First-principles data

## ordered Cs$_{0.25}$Na$_{0.75}$I [Cmmm, #65]
r2SCAN+rVV10 results
distance to the next valence band: 0.00 eV

## Mg$_{6}$Sn$_{2}$Si [Immm, #71]
r2SCAN results
distance to the next valence band: 0.01 eV

## Zn$_{3}$V$_{2}$O$_{8}$ [C2/c, #15]
r2SCAN results
distance to the next valence band: 0.01 eV

## K2ZnGeS4 [I-4, no. 82]
r2SCAN+rVV10 results
distance to the next valence band: 0.58 eV

## Rb$_{4}$BeH$_{6}$ [Cm, #8]
r2SCAN results
distance to the next valence band: 0.27 eV

## C$_{18}$H$_{32}$CdN$_{6}$O$_{6}$S$_{2}$ [P-1, #2]
r2SCAN+rVV10 results
distance to the next valence band: 0.01 eV

## AgInSeS [I212121]
r2SCAN+rVV10 results
distance to the next valence band: 0.06 eV

## ordered Cd$_{0.5}$Zn$_{0.5}$Te [Cm, #8]
r2SCAN+rVV10 results
distance to the next valence band: 0.01 eV

## Ac$_{2}$(CN$_{2}$)NI [Cmmm, #65]
r2SCAN results
distance to the next valence band: 0.43 eV

## C$_{10}$H$_{12}$Br$_{2}$O$_{2}$ [P-1, #2]
r2SCAN+rVV10 results
distance to the next valence band: 0.04 eV

## Na$_{3}$PO$_{4}$·3H$_{2}$O [R3, #146]
r2SCAN results
distance to the next valence band: 0.00 eV

## Hf$_{2}$(AsO$_{4}$)$_{2}$(SO$_{4}$) [Cc, #9]
r2SCAN results
distance to the next valence band: 0.03 eV

## (C6H8N4)Cl2 [C2/m]
r2SCAN+rVV10 results
distance to the next valence band: 0.28 eV

## CsRbGeSe$_{2}$S [C2/m, #12]
r2SCAN+rVV10 results
distance to the next valence band: 0.01 eV

## Rb$_{2}$SeI$_{2}$Cl$_{4}$ [I4/m, #87]
r2SCAN+rVV10 results
distance to the next valence band: 0.00 eV

## C$_{16}$H$_{9}$ClF$_{3}$N$_{3}$O$_{2}$ [Pc, #7]
r2SCAN+rVV10 results
distance to the next valence band: 0.00 eV

## K$_{5}$H$_{3}$Cl$_{2}$ [C2/m, #12]
r2SCAN+rVV10 results
distance to the next valence band: 0.13 eV

## K$_{2}$BaI$_{4}$ [C2/m, #12]
r2SCAN+rVV10 results
distance to the next valence band: 0.01 eV

## NaPbBrF$_{2}$ [P4mm, #99]
r2SCAN results
distance to the next valence band: 0.13 eV

## Rb$_{3}$Hg$_{2}$Cl$_{2}$F$_{5}$ [I4/mmm, #139]
r2SCAN results
distance to the next valence band: 0.24 eV

## NO$_{3}$Br [P2$_{1}$2$_{1}$2$_{1}$, #19]
r2SCAN+rVV10 results
distance to the next valence band: 0.10 eV

## C$_{10}$H$_{11}$N$_{3}$O$_{2}$ [P-1, #2]
r2SCAN+rVV10 results
distance to the next valence band: 0.05 eV

## C$_{11}$H$_{12}$N$_{2}$O$_{9}$ [P-1, #2]
r2SCAN+rVV10 results
distance to the next valence band: 0.04 eV

## C$_{16}$H$_{16}$O$_{4}$S [P-1, #2]
r2SCAN+rVV10 results
distance to the next valence band: 0.16 eV